NbTi3Si4 (Pmmm)
functional: DFT-PBEsol
lattice constant a: 3.553 Å
lattice constant b: 4.320 Å
lattice constant c: 7.570 Å

F2HNa3 (001) (C2/m, #12), 19.0 Å thick
functional: DFT (LDA)
surface energy: 0.56 J/m2

AlGa3N4 (010) (Cm, #8), 4.7 Å thick
functional: DFT (LDA)
ionization energy: 5.85 eV

BMgNaO3 (C2/c, #15), neutral V_O defect (5-fold site), 36 atoms per supercell
functional: DFT-r2SCAN
mean outward shift of the defect site's first shell of neighbours: -0.182 Å
largest shift of a host atom: 0.182 Å

BaSnF4 (P4/nmm), sheet, 2 layers
functional: PBE+D3(BJ)
hole mass (harmonic mean over directions): 1.770 m_e

rutile-type ruthenium dioxide (001), 4.7 Å thick
functional: DFT-PBE
mean distance to the nearest neighbour: 1.880 Å
distance between the film's outermost nuclei: 2.984 Å
shortest distance between two atoms: 1.856 Å

CGeSi2 (P3m1, #156), P_Ge defect, x_P = 25%
functional: DFT-PBEsol
density of states within about 0.4 eV of the Fermi level: 0.264 states/eV per atom

NbSb2Ta (010) (Imm2, #44), 9.3 Å thick
functional: DFT-PBE
remark: doubtful: it includes the strain energy of another functional's geometry
surface energy: 1.63 J/m2